Simulation summary

DFT (r2SCAN) gives a tin atom occupying an indium lattice site (SnIn) in Al2GaIn2Sb5 [Cm, #8] (substitution level 1/6) a lattice parameter along the a axis of 7.741 Å, a length of lattice vector b of 22.49 Å, a lattice parameter c of 4.472 Å, a doped-site bond distance d_avg, averaged over the 4 nearest neighbours of 2.870 Å and a ΔV/V (per-atom volumes) of 1.092 %.
DFT-PBE predicts that BaTiTe3 [P63/mmc] has a lattice parameter along the a axis of 7.688 Å, a lattice parameter c of 6.355 Å, a theoretical density of 5.799 g cm⁻³, an avg. NN distance r_NN of 2.997 Å and an average bond length from Ba to its 12 closest atoms of 3.840 Å.
DFT-PBEsol gives a niobium atom occupying a hafnium lattice site (NbHf) in hafnon (HfSiO4) (substitution level 1/6) a lattice parameter along the a axis of 6.566 Å, a lattice parameter c of 5.944 Å, a doped-site bond distance d_avg, averaged over the 8 nearest neighbours of 2.159 Å and a ΔV/V (per-atom volumes) of -0.144 %.
DFT (r2SCAN) predicts that a scandium atom occupying a titanium lattice site (ScTi) (14-fold site) in NbTi5 [P6/mmm, #191] (substitution level 1/30) has a lattice parameter along the a axis of 4.622 Å, a lattice parameter c of 5.653 Å, a doped-site bond distance d_avg, averaged over the 14 nearest neighbours of 3.037 Å and a ΔV/V (per-atom volumes) of 0.939 %.
DFT-PBE predicts that an iron atom occupying an aluminum lattice site (FeAl) (site 3 of 3) in AlInPSb [P1, #1] (substitution level 1/6) has a lattice parameter along the a axis of 4.121 Å, a length of lattice vector b of 7.573 Å, a lattice parameter c of 11.43 Å, a doped-site bond distance d_avg, averaged over the 4 nearest neighbours of 2.432 Å and a ΔV/V (per-atom volumes) of -1.450 %.
DFT-PBE predicts that a germanium atom occupying a bismuth lattice site (GeBi) (next to 2 La, 7 Li and 1 Y) in Bi4YLaLi6 [P2/m, #10] (substitution level 1/8) has a lattice parameter along the a axis of 7.367 Å, a length of lattice vector b of 4.664 Å, a lattice parameter c of 8.065 Å, a doped-site bond distance d_avg, averaged over the 10 nearest neighbours of 3.004 Å and a ΔV/V (per-atom volumes) of -2.581 %.
DFT (r2SCAN) predicts that a titanium atom occupying a hafnium lattice site (TiHf) in C40 Sn2Hf (11.1% Ti doping) has a lattice parameter along the a axis of 5.490 Å, a lattice parameter c of 7.628 Å, a doped-site bond distance d_avg, averaged over the 10 nearest neighbours of 3.071 Å and a ΔV/V (per-atom volumes) of -0.779 %.
DFT-PBE predicts that GeC3 [P-4m2, #115] has a lattice parameter along the a axis of 2.866 Å and a lattice parameter c of 4.273 Å.